Computed values

PBEsol ΔSCF on r2SCAN geometries predicts that Ti on Mo's site in 2H-MoS2 [P63/mmc] (2H polytype, at the measured lattice, charge -2, atom: Mo with 6 S at 2.39 to 2.41 Å, 3.2 Å from the defect) (remark: such values missed their lab check, which had only other elements) has a ΔEB(Mo 3d) relative to the perfect crystal of -0.93 eV.